Calculated properties

Ti<sub>3</sub>AlC (Pm-3m), oxygen replacing carbon (O<sub>C</sub>), on 1 of 8 sublattice sites
functional: LDA
density of states within about 0.4 eV of the Fermi level: 0.791 states/eV per atom

Mg2Ir2Ga (P4/mbm), neutral Mg vacancy, 40-atom cell
functional: mBEEF
density of states within about 0.4 eV of the Fermi level: 0.202 states/eV per atom

HfAgZn<sub>14</sub> (Amm2), neutral vacant zinc site (Va<sub>Zn</sub>) (next to 12 Zn), 32-atom simulation cell
functional: r²SCAN+D3(BJ)-ATM+SOC
density of states within about 0.4 eV of the Fermi level: 0.305 states/eV per atom

Sr<sub>3</sub>Cu<sub>4</sub>Al<sub>2</sub> (C2/m), barium replacing strontium (Ba<sub>Sr</sub>) (15-fold site), on 1 of 9 sublattice sites
functional: MS-B86bl
density of states within about 0.4 eV of the Fermi level: 0.507 states/eV per atom

SrAgCuGe<sub>2</sub> (I-4m2)
functional: OFR2
density of states within about 0.4 eV of the Fermi level: 0.333 states/eV per atom

WMo7 (P4/mmm), neutral Mo-on-W antisite, 32-atom cell
functional: mBEEF
density of states within about 0.4 eV of the Fermi level: 0.623 states/eV per atom

ZrNb<sub>3</sub>CN<sub>3</sub> (P3m1)
functional: HSE06
density of states within about 0.4 eV of the Fermi level: 0.317 states/eV per atom

Pt3In2 (P63/mmc), Cu substituting for Pt, 1 in 24
functional: PBEsol
density of states within about 0.4 eV of the Fermi level: 0.229 states/eV per atom